Calculations on F-43m AlP containing 7.6×10²⁰ cm⁻³ of Te_P defects (3.12% of P sites) (regularly spaced neutral dopants, constrained to the pristine r2SCAN cell, no SO coupling) with TASK on r2SCAN geometries (remark: not checked against measurements) yield a band velocity relative to the undoped band's (corrected for the array's band folding, at the Fermi surface) of 1.04, a spectral weight kept by the unfolded band (at the Fermi surface) of 84 %, a share of the band on Te (at the Fermi surface) of 3.1 % and a share of the band on the replaced atom before doping (at the Fermi surface) of 1.6 %.
Calculations on a Zr atom (in Cl3Zr; bonded to 3 Cl, and to 3 Ge of the surface) of the adsorbed product of the step ZrCl4 → ZrCl3* + Cl* on bare Ge(100), with buckled dimers (p(2×2)) (coverage 0.78 per nm²) with r2SCAN+rVV10 (remark: the product may have lower forms) yield a shortest bond length Zr-Cl of 2.34 Å, a longest bond length Zr-Cl of 2.72 Å, a shortest bond length Zr-Ge (to the surface) of 2.70 Å, a longest bond length Zr-Ge (to the surface) of 3.23 Å and a height above the adsorbate-free surface's top heavy atom of 1.5 Å.
With harmonic transition-state theory on rev-vdW-DF2, we obtain for the reaction Al(CH3CH(CH2)CH3)I* → Al(CH3CH(CH2)CH3)* + I* on Al/Cu-terminated θ-CuAl2(101) (remark: this method missed its lab check on barriers) a log10 of the forward rate constant in s⁻¹ (200 °C) of 9.3, a log10 of the forward rate constant in s⁻¹ (300 °C) of 9.9, a log10 of the forward rate constant in s⁻¹ (400 °C) of 10.3 and a log10 of the backward rate constant in s⁻¹ (300 °C, per site at unit coverages) of 9.0.
Calculations on Sr on Al's site in wurtzite AlN in P63mc (charge +2, spin 3/2, about Cs symmetry, nucleus: Al with 4 N at 1.84 to 1.91 Å, 1.91 Å from the atom with the most spin, mean of 4 alike) with DD-PBE0 on HSE06 geometries (remark: the ground state is unsure; the sign means little, as η is near 1) yield a quadrupole coupling eQVzz/h of ²⁷Al of -6.61 MHz.
Calculations on vacancy-mediated Pt diffusion in Hf in P6_3/mmc, #194 (substitutional on the Hf site, paired with V_Hf) with DFT (r2SCAN) yield a magnetic moment of Pt (in the lowest state) of 0 μB, a relaxation volume (in the lowest state) of -16.0 Å³ and a shortest Pt-Hf distance (in the lowest state) of 2.74 Å.
With hybrid DFT (HSE06), we obtain for vanadium on the Si site in 4H-SiC (4H, Si(k) site, q = 0, S = 1/2, approx. Cs symmetry) a net spin on all the C atoms of -0.07 electrons, a net spin on all the Si atoms of 0.06 electrons and a net spin on all the V atoms of 1.02 electrons.
Calculations on an In atom (bonded to 6 O at 2.05 to 2.35 Å; 3.6 Å from the defect's centre; 2.4 Å into the amorphous InGa3Zn2O8 from the interface) at an O vacancy with added 2 H (charge +4; 1.0 Å into the amorphous HfO2 from the interface) in a stack of a-HfO2 on a-InGa3Zn2O8 with r2SCAN ΔSCF on HSE06 geometries (remark: atoms' shifts narrowly missed their lab check; one small model of the interface; includes a wider rearrangement of the stack; the passivant doesn't stay bonded at the defect) yield a core-level In 3d binding-energy shift (relative to the same atom without the defect) of 0.49 eV.
With r2SCAN+rVV10, we obtain for the band of the O-H stretch of hydrogen-bonded OH bonded to Si (the 3rd highest in wavenumber of 3 such; one mode per cell) at the reacting site before the step O-H* + (O)2Hf(NEtMe)2* → (O)3Hf(NEtMe)* + HNEtMe (earlier: Hf(NEtMe)4 binds at O-H and loses NEtMe as HNEtMe, then the grafted group loses NEtMe as HNEtMe to another O-H) on amorphous SiO2 with 4.1 OH per nm² (1.5 nm² cell) (remark: such values missed their lab check in r2SCAN+rVV10; one small patch, and a learned potential made the glass) a harmonic wavenumber of 3427 cm-1 and a harmonic wavenumber with D in place of H of 2497 cm-1.